DFT results

PdAl2 in Fm-3m, Li substituting for Al, 1 in 32 by r2SCAN meta-GGA (remark: doubtful) → density of states within about 0.4 eV of the Fermi level 0.344 states/eV per atom
Rh4Ni5, (100) film, about 8 Å thick ({110} on the underlying cubic axes), with Fe for the outermost Ni by r2SCAN meta-GGA → calculated band gap 0.0 eV
Hf₂Pd₂Te₇Cl in C2/m, near pair by HSE06 hybrid DFT (remark: doubtful: it includes the strain energy of another functional's geometry) → interaction energy of the pair (negative for attraction) -0.151 eV
Ba₂ZnSn in P2₁/m by PET-OMat-S (machine-learned potential) → shear modulus (Hill average) 9.67 GPa, Young's modulus (Hill average) 24.87 GPa, Poisson's ratio (Hill average) 0.286, longitudinal speed of sound in a polycrystal 2.564 km/s, transverse speed of sound in a polycrystal 1.403 km/s, elastic Debye temperature 137.6 K
Y₃Sb₂Te, film with its surfaces parallel to the (101̄0) planes, ≈11-Å-thick layer, film plane {211} in the underlying cubic frame, outermost Y exchanged for Lu by DFT (PBEsol) → calculated band gap 0.0 eV
MgZr₃N₄ in I4/mmm, As-for-N substitution (As_N) (next to 2 Mg and 4 Zr), substitution level 1/20 by BEEF-vdW → density of states within about 0.4 eV of the Fermi level 0.225 states/eV per atom
α-TeO2 in P41212 by optB88-vdW → calculated widest gap near the Fermi level 3.071 eV, calculated gap between filled and empty levels 3.071 eV; vs lab value: optical gap 3.75 eV (α)
Hf2TiSiC4 in P3m1, (11-20) surface, 5.1 Å film by HSE06 hybrid DFT → mean distance to the nearest neighbour 1.942 Å, distance between the film's outermost nuclei 3.585 Å, shortest distance between two atoms 1.679 Å
MgRuCoGe in F4̄3m, neutral Ge-on-Mg antisite (Ge_Mg), supercell size: 32 atoms by r2SCAN meta-GGA → mean outward shift of the defect site's first shell of neighbours -0.090 Å, largest shift of a host atom 0.103 Å
La₂Pd₃Zn₆ in P31m, neutral La vacancy (V_La), 33-atom cell, chemical potentials of the pure elements by PET-MAD-S 1.6 (machine-learned potential) → defect formation energy 3.4 eV
Hf₂MoPt in Fm3̄m by LAK → density of states within about 0.4 eV of the Fermi level 0.328 states/eV per atom
NbMo₂SiC₄ in P3m1, Ge-for-C substitution (Ge_C) (next to 3 Nb and 1 Si), substitution level 1/16 by DFT (PBEsol) → density of states within about 0.4 eV of the Fermi level 0.504 states/eV per atom
HoTiGe in P4/nmm by PBEsol+SOC → net moment 1.1 μB/atom
MgRuRhSi in F4̄3m, Ge-for-Si substitution (Ge_Si), substitution level 1/8 by r²SCAN+SOC → density of states within about 0.4 eV of the Fermi level 0.336 states/eV per atom
Hf₂Fe₃Sn in P6₃/mmc, neutral Fe vacancy (V_Fe), supercell size: 36 atoms by mBEEF (remark: doubtful) → net spin moment of the cell 25.69 μB
HgInPSe in R3m, (11-20) surface, 6.3 Å film by HISS → ionization energy 6.1 eV
In3Ga4AlSb8 in Cm, neutral Ga vacancy (site 1 of 4), 48-atom cell, from the pure elements by PET-OMat-S+D3(BJ) (machine-learned potential) → defect formation energy 1.9 eV
Cs₂GeCl₄Br₂ in I4/mmm by SCAN → energy of formation -1.6 eV/atom
delafossite LaCuO₂ in R3̄m, Gd-for-La substitution (Gd_La), substitution level 1/13 by DD-r²SCANH → net spin moment of the cell 7 μB, largest spin moment on one atom 6.904 μB
SnGe₅Te₆ in Pm, Sb-for-Ge substitution (Sb_Ge) (site 3 of 3), substitution level 1/10 by HSE06 hybrid DFT → calculated widest gap near the Fermi level 0.281 eV, calculated gap between filled and empty levels 0.000 eV
RbAuC₂ in P4/mmm, (110) surface, 12.6 Å slab by SCAN → ionization energy 5.0 eV
Zr₈Bi in I4/mmm, (001) surface, 4.2 Å slab by DFT (PBEsol) → surface energy 1.5 J/m2
V3Mo5 in P4/mmm, Ti substituting for V (site 2 of 2), 8.33% Ti by r2SCAN meta-GGA → lattice constant a 3.090 Å, lattice constant c 12.33 Å, mean distance from the doped site to its 8 nearest neighbours 2.695 Å, change in volume per atom 0.505 %
ordered In₀.₅Al₀.₅Se in I4/mcm, (100) surface, 12.2 Å slab by DFT (PBEsol) → surface energy 0.2 J/m2
montroydite (HgO) by r²SCAN+D3(BJ) → energy of formation -0.4 eV/atom; vs lab value: formation enthalpy -21.71 kcal/mol, or -0.4707 eV/atom (montroydite, red form)
CuInTe2 in I-42d, Ni substituting for In, 1 in 8 by DFT (PBEsol) (remark: doubtful) → net spin moment of the cell 0.110 μB, largest spin moment on one atom 0.071 μB
MgIrGe in P4/nmm, (100) surface, 6.1 Å slab by r2SCAN meta-GGA → work function 4.4 eV
SrIr2B2 in Fddd, C substituting for B, 1 in 12 by HSE06 hybrid DFT → substitution energy 1.7 eV
HfSn₃S₈ in Pm by HSE06+D3(BJ) → calculated widest gap near the Fermi level 1.091 eV, calculated gap between filled and empty levels 1.091 eV
Ga₆P₂As₃Sb in Pmm2 by HSE06 hybrid DFT → calculated band gap 1.1 eV
La₃YSn₄ in Cm by DFT (PBEsol) → bulk modulus 64 GPa
Ta3Nb2VC6 in C2/m, (010) surface, 4.7 Å film by BEEF-vdW (remark: doubtful: it includes the strain energy of another functional's geometry) → surface energy 3.4 J/m2